DFT results

formula	system	functional	remark	result
amorphous InGaZnO_x (In/Ga/Zn molar ratio 3/2/1)	In atom (bonded to 5 O; 3.73 Å from the defect) at an O vacancy holding one H (charge +1; as H on metal; the missing O was bonded to 2 In, 1 Ga and 1 Zn; nearest metals Ga at 1.9 Å, Zn at 2.1 Å, In at 2.3 Å, In at 2.7 Å and In at 3.2 Å)	LAK on r2SCAN geometries	such values missed their lab check, which had only other elements; a learned potential made the glass	¹¹⁵In quadrupolar coupling constant C_Q 256 MHz
a-In-Zn-O (cation ratio In:Zn = 1:3)	In atom (bonded to 5 O at 2.09 to 2.28 Å), pristine, quenched model 6	HSE06 on r2SCAN geometries	such values missed their lab check, which had only other elements; a learned potential made the glass	¹¹⁵In quadrupolar coupling constant C_Q -163 MHz
a-In-Zn-O (cation ratio In:Zn = 1:2)	In atom (bonded to 6 O; 2.57 Å from the defect) at interstitial H (charge +1; as a hydroxyl; nearest metals Zn at 2.2 Å, Zn at 2.5 Å, In at 2.6 Å, In at 2.6 Å and In at 2.8 Å)	LAK on r2SCAN geometries	such values missed their lab check, which had only other elements; a learned potential made the glass	¹¹⁵In quadrupolar coupling constant C_Q -101 MHz
amorphous InGaZnO_x (In/Ga/Zn molar ratio 2/1/1)	In atom (bonded to 5 O; 3.18 Å from the defect) at two interstitial H from a split H2 (charge 0; as one H on metal and a hydroxyl; the metals nearest to either H are In at 1.7 Å, Zn at 2.5 Å, Ga at 2.6 Å, In at 2.6 Å and Ga at 3.0 Å)	r2SCAN meta-GGA	such values missed their lab check, which had only other elements; a learned potential made the glass; the structure isn't a minimum in HSE06	¹¹⁵In quadrupolar coupling constant C_Q 291 MHz; quadrupole asymmetry parameter η 0.59
a-In-Ga-O (cation ratio In:Ga = 1:2)	In atom (bonded to 5 O; 3.67 Å from the defect) at interstitial H (charge -1; as a hydroxyl; nearest metals Ga at 2.3 Å, Ga at 2.4 Å, Ga at 2.6 Å, Ga at 3.0 Å and In at 3.3 Å)	HSE06 on r2SCAN geometries	such values missed their lab check, which had only other elements; a learned potential made the glass; metals trap two of the electrons, and in HSE06 such forms are almost never as stable as charge +1	¹¹⁵In quadrupolar coupling constant C_Q 212 MHz
amorphous In-Zn oxide (In:Zn = 1:5)	In atom (bonded to 6 O at 2.12 to 2.44 Å), defect-free, quenched sample 5	HSE06 on r2SCAN geometries	such values missed their lab check, which had only other elements; a learned potential made the glass	¹¹⁵In quadrupolar coupling constant C_Q -162 MHz
a-In-Zn-O (cation ratio In:Zn = 2:1)	In atom (bonded to 5 O and 1 H; to 6 O without the defect; 2.11 Å from the defect) at an O vacancy holding one H (charge +1; as H on metal; the missing O was bonded to 3 In and 1 Zn; nearest metals In at 2.1 Å, In at 2.2 Å, In at 2.5 Å, Zn at 2.7 Å and In at 3.6 Å)	LAK on r2SCAN geometries	such values missed their lab check, which had only other elements; a learned potential made the glass; includes a lasting rearrangement of the glass	¹¹⁵In quadrupolar coupling constant C_Q 165 MHz
amorphous InGaZnO_x (In/Ga/Zn molar ratio 2/1/3)	In atom (bonded to 6 O at 2.07 to 2.48 Å), pristine, quenched model 5	HSE06 on r2SCAN geometries	such values missed their lab check, which had only other elements; a learned potential made the glass	¹¹⁵In quadrupolar coupling constant C_Q 193 MHz
a-In-Ga-O (cation ratio In:Ga = 3:1)	In atom (bonded to 6 O; 1.88 Å from the defect) at an O vacancy (charge +2; the missing O was bonded to 3 In and 1 Ga; nearest metals In at 1.9 Å, In at 2.2 Å, Ga at 2.4 Å, In at 2.6 Å and In at 3.3 Å)	LAK on r2SCAN geometries	such values missed their lab check, which had only other elements; a learned potential made the glass	¹¹⁵In quadrupolar coupling constant C_Q 345 MHz
amorphous In-Ga-Zn oxide (In:Ga:Zn = 2:3:1)	In atom (bonded to 4 O; to 5 O without the defect; 3.90 Å from the defect) at an O vacancy (charge 0; the missing O was bonded to 1 In, 1 Ga and 2 Zn; nearest metals Ga at 1.3 Å, Zn at 1.8 Å, Zn at 1.9 Å, In at 2.4 Å and In at 3.3 Å)	HSE06 on r2SCAN geometries	such values missed their lab check, which had only other elements; a learned potential made the glass	¹¹⁵In quadrupolar coupling constant C_Q 702 MHz
a-In-Zn-O (cation ratio In:Zn = 5:1)	In atom (bonded to 6 O; 2.43 Å from the defect) at an O vacancy holding two H (charge +2; as one H on metal and a hydroxyl; the missing O was bonded to 3 In; nearest metals In at 2.0 Å, In at 2.3 Å, In at 2.7 Å, Zn at 2.8 Å and In at 3.5 Å)	r2SCAN meta-GGA	such values missed their lab check, which had only other elements; a learned potential made the glass	¹¹⁵In quadrupolar coupling constant C_Q 136 MHz; quadrupole asymmetry parameter η 0.89
amorphous InGaZnO_x (In/Ga/Zn molar ratio 4/1/1)	In atom (bonded to 6 O at 2.08 to 2.61 Å), pristine, quenched model 7	r2SCAN meta-GGA	such values missed their lab check, which had only other elements; a learned potential made the glass	¹¹⁵In quadrupolar coupling constant C_Q 264 MHz; quadrupole asymmetry parameter η 0.50
a-In-Ga-O (cation ratio In:Ga = 2:1)	In atom (with a share of the trapped electrons; neighbours O at 2.16, 2.17, 2.20 and 2.64 Å; nearest metal In at 2.83 Å; 4.54 Å from the defect) at interstitial H (charge -1; as a hydroxyl; nearest metals Ga at 2.5 Å, In at 2.6 Å, In at 2.7 Å, Ga at 2.8 Å and In at 3.5 Å)	HSE06 on r2SCAN geometries	such values missed their lab check, which had only other elements; a learned potential made the glass; it may ionize in a larger cell; metals trap two of the electrons, and in HSE06 such forms are almost never as stable as charge +1	¹¹⁵In quadrupolar coupling constant C_Q -401 MHz; quadrupole asymmetry parameter η 0.18
amorphous InGaZnO_x (In/Ga/Zn molar ratio 5/1/6)	In atom (bonded to 5 O; 2.64 Å from the defect) at an O vacancy holding one H (charge -1; as H on metal; the missing O was bonded to 3 In and 1 Ga; nearest metals In at 2.2 Å, In at 2.6 Å, Ga at 2.7 Å, In at 2.8 Å and In at 3.3 Å)	r2SCAN meta-GGA	such values missed their lab check, which had only other elements; a learned potential made the glass; it may ionize in a larger cell; metals trap two of the electrons, and in HSE06 such forms are almost never as stable as charge +1	¹¹⁵In quadrupolar coupling constant C_Q -328 MHz; quadrupole asymmetry parameter η 0.78
a-In2O3	In atom (bonded to 5 O; 3.13 Å from the defect) at an O vacancy holding one H (charge -1; as H on metal; the missing O was bonded to 4 In; nearest metals In at 1.9 Å, In at 2.2 Å, In at 2.4 Å, In at 2.4 Å and In at 3.4 Å)	LAK on r2SCAN geometries	such values missed their lab check, which had only other elements; a learned potential made the glass; it may ionize in a larger cell; metals trap two of the electrons, and in HSE06 such forms are almost never as stable as charge +1; includes a lasting rearrangement of the glass	¹¹⁵In quadrupolar coupling constant C_Q 246 MHz
amorphous InGaZnO_x (In/Ga/Zn molar ratio 1/4/1)	In atom (with a share of the trapped electrons; neighbours O at 2.14, 2.23, 2.42 and 2.47 Å; nearest metal Zn at 2.71 Å; 4.24 Å from the defect) at interstitial H (charge -1; as a hydroxyl; nearest metals Ga at 2.4 Å, Zn at 2.5 Å, Ga at 2.8 Å, In at 2.8 Å and Zn at 3.0 Å)	LAK on r2SCAN geometries	such values missed their lab check, which had only other elements; a learned potential made the glass; metals trap two of the electrons, and in HSE06 such forms are almost never as stable as charge +1	¹¹⁵In quadrupolar coupling constant C_Q -366 MHz; quadrupole asymmetry parameter η 0.37
a-In-Ga-O (cation ratio In:Ga = 1:5)	In atom (bonded to 5 O; 3.88 Å from the defect) at an O vacancy (charge +2; the missing O was bonded to 1 In and 2 Ga; nearest metals Ga at 1.9 Å, In at 2.2 Å, Ga at 2.3 Å, Ga at 3.2 Å and Ga at 3.3 Å)	LAK on r2SCAN geometries	such values missed their lab check, which had only other elements; a learned potential made the glass; the sign means little, as η is near 1	¹¹⁵In quadrupolar coupling constant C_Q 196 MHz
a-InGaZnO4	In atom (bonded to 5 O; 3.66 Å from the defect) at interstitial H (charge -1; as H on metal; nearest metals Zn at 1.6 Å, In at 1.9 Å, Zn at 2.5 Å, Ga at 3.5 Å and Ga at 3.5 Å)	LAK on r2SCAN geometries	such values missed their lab check, which had only other elements; a learned potential made the glass; usually not the lowest form at this charge; the sign means little, as η is near 1	¹¹⁵In quadrupolar coupling constant C_Q 181 MHz
a-In-Ga-O (cation ratio In:Ga = 1:1)	In atom (bonded to 5 O; 3.86 Å from the defect) at interstitial H (charge -1; as H on metal; nearest metals Ga at 1.7 Å, In at 1.8 Å, Ga at 2.7 Å, In at 3.1 Å and Ga at 3.3 Å)	HSE06 on r2SCAN geometries	such values missed their lab check, which had only other elements; a learned potential made the glass; usually not the lowest form at this charge; includes a lasting rearrangement of the glass	¹¹⁵In quadrupolar coupling constant C_Q 342 MHz
amorphous InGaZnO_x (In/Ga/Zn molar ratio 3/1/2)	In atom (bonded to 6 O; 3.81 Å from the defect) at an O vacancy (charge +2; the missing O was bonded to 2 In, 1 Ga and 1 Zn; nearest metals In at 2.0 Å, Ga at 2.1 Å, In at 2.6 Å, Zn at 2.8 Å and Zn at 3.2 Å)	HSE06 on r2SCAN geometries	such values missed their lab check, which had only other elements; a learned potential made the glass; includes a lasting rearrangement of the glass; the sign means little, as η is near 1	¹¹⁵In quadrupolar coupling constant C_Q 166 MHz
amorphous InGaZnO_x (In/Ga/Zn molar ratio 2/1/2)	In atom (bonded to 6 O; to 5 O without the defect; 3.89 Å from the defect) at interstitial H (charge -1; as H on metal; nearest metals Ga at 1.6 Å, Ga at 1.9 Å, Zn at 3.1 Å, In at 3.1 Å and Ga at 3.4 Å)	LAK on r2SCAN geometries	such values missed their lab check, which had only other elements; a learned potential made the glass; usually not the lowest form at this charge; includes a lasting rearrangement of the glass	¹¹⁵In quadrupolar coupling constant C_Q -144 MHz
amorphous InGaZnO_x (In/Ga/Zn molar ratio 10/1/1)	In atom (bonded to 5 O; 3.78 Å from the defect) at an O vacancy (charge +2; the missing O was bonded to 4 In; nearest metals In at 2.2 Å, In at 2.4 Å, In at 2.7 Å, In at 2.8 Å and In at 3.5 Å)	LAK on r2SCAN geometries	such values missed their lab check, which had only other elements; a learned potential made the glass	¹¹⁵In quadrupolar coupling constant C_Q 193 MHz
amorphous In-Ga-Zn oxide (In:Ga:Zn = 1:3:2)	In atom (bonded to 6 O at 2.16 to 2.26 Å), defect-free, quenched sample 8	HSE06 on r2SCAN geometries	such values missed their lab check, which had only other elements; a learned potential made the glass	¹¹⁵In quadrupolar coupling constant C_Q -69 MHz
amorphous InGaZnO_x (In/Ga/Zn molar ratio 3/1/1)	In atom (bonded to 5 O; 3.43 Å from the defect) at an O vacancy holding one H (charge -1; as H on metal; the missing O was bonded to 2 In and 1 Ga; nearest metals In at 2.0 Å, Ga at 2.2 Å, In at 2.3 Å, In at 3.4 Å and Ga at 3.6 Å)	r2SCAN meta-GGA	such values missed their lab check, which had only other elements; a learned potential made the glass; metals trap two of the electrons, and in HSE06 such forms are almost never as stable as charge +1	¹¹⁵In quadrupolar coupling constant C_Q 225 MHz; quadrupole asymmetry parameter η 0.80